Computed values

With GGA-PBEsol, we obtain for Co3 Si1 U2 (10-10) [P63/mmc] (8.7 Å film) a workfunction of 3.54 eV.

Calculations on scandium monogermanide (001) [Pnma] (8.1 Å film) with MVS yield a workfunction of 4.01 eV.

With r²SCAN, we obtain for Sc3 Si2 Zn4 (10-10) [P-62m] (16.7 Å film) a workfunction of 3.38 eV.

With GGA-PBEsol, we obtain for Ga1 N1 Zr3 (110) [Cmcm] (9.7 Å film) a workfunction of 3.34 eV.

Calculations on Cu1 F6 Pt1 (10-10) [R-3] (7.2 Å film) with GGA-PBEsol yield a workfunction of 8.12 eV.

With r²SCAN, we obtain for a thin film exposing the (10-10) face of Cu4 Ge2 Mn3 (about 12 Å thick (on the ordered crystal's own axes)) a workfunction of 4.35 eV.

With DFT-LDA, we obtain for Mg2 Rh2 Sr1 (100) [P4/mbm] (7.8 Å film) a workfunction of 4.02 eV.

With GGA-PBEsol, we obtain for Mg1 Pd1 Y1 (10-10) [P-62m] (19.2 Å film) a workfunction of 3.17 eV.